Simulation summary

Within DFT (PBE), ordered Ca₀.₅Ba₀.₅ZrO₃ (space group P4/mmm) (at the lattice parameters of CaPbZr₂O₆) is found to have an average distance from each atom to its closest neighbor of 2.238 Å and a mean distance between the barium site and the 12 closest atoms of 2.983 Å.